Simulation summary

MoO2F2 on Al-precovered Mo(110) (14.3 Al/nm²), surface cell area 1.12 nm² | rev-vdW-DF2 (remark: an adsorbed state may be short-lived; it may split as it lands) | smallest bond length between Mo of the adsorbate and Al of the surface: 2.57 Å | smallest bond length between F of the adsorbate and Al of the surface: 1.85 Å | smallest bond length between O of the adsorbate and Al of the surface: 1.84 Å | largest Mo-F bond length inside the adsorbate: 2.20 Å | largest Mo-O bond length inside the adsorbate: 2.13 Å